First-principles data

r²SCAN predicts that SrBeSiO4 (space group I-4) has a clamped-ion permittivity ε_∞ computed with the r2SCAN functional of 2.72. r²SCAN predicts that zirconium oxide (space group Pnma, no. 62) has a clamped-ion permittivity ε_∞ computed with the r2SCAN functional of 4.75. Measurements on ZrO2 (phase not stated) find an electronic permittivity of 4.8 (refractive index squared). r²SCAN predicts that S1 Se3 Sn1 Sr2 (space group Ama2, no. 40) has a clamped-ion permittivity ε_∞ computed with the r2SCAN functional of 5.42. r²SCAN gives Ba1 H2 I2 S1 (space group Pnma, no. 62) a clamped-ion permittivity ε_∞ computed with the r2SCAN functional of 3.79. r²SCAN gives Sr3O2(O2) (space group Imm2) a clamped-ion permittivity ε_∞ computed with the r2SCAN functional of 3.32. r²SCAN predicts that Sn1 Te4 Th1 Tl2 (space group C2/m, no. 12) has a clamped-ion permittivity ε_∞ computed with the r2SCAN functional of 12.03. r²SCAN predicts that Ag2 As1 Cu1 S4 (space group Pmn21, no. 31) has a clamped-ion permittivity ε_∞ computed with the r2SCAN functional of 9.43. r²SCAN predicts that Au1 Br4 K1 O12 (space group P1, no. 1) has a clamped-ion permittivity ε_∞ computed with the r2SCAN functional of 3.14. r²SCAN predicts that Ca1 P2 Zn2 (space group P-3m1, no. 164) has a clamped-ion permittivity ε_∞ computed with the r2SCAN functional of 9.65. r²SCAN predicts that KCu3S2 (space group P-3m1) has a clamped-ion permittivity ε_∞ computed with the r2SCAN functional of 5.60. r²SCAN gives Cl4 Ge1 Tl2 (space group Aea2, no. 41) a clamped-ion permittivity ε_∞ computed with the r2SCAN functional of 4.12. r²SCAN predicts that Ca1 Cd2 P2 (space group P-3m1, no. 164) has a clamped-ion permittivity ε_∞ computed with the r2SCAN functional of 9.90. r²SCAN predicts that ordered Mg0.5Cd0.5S2C2N2 (space group P21, no. 4) has a clamped-ion permittivity ε_∞ computed with the r2SCAN functional of 2.29. r²SCAN predicts that S6 Ti2 Zr1 (space group P-31m, no. 162) has a clamped-ion permittivity ε_∞ computed with the r2SCAN functional of 11.27. r²SCAN predicts that F3 Li1 Ra1 (space group Pm-3m, no. 221) has a clamped-ion permittivity ε_∞ computed with the r2SCAN functional of 2.54. r²SCAN gives Ba2ThPoO6 (space group R-3) a clamped-ion permittivity ε_∞ computed with the r2SCAN functional of 4.75.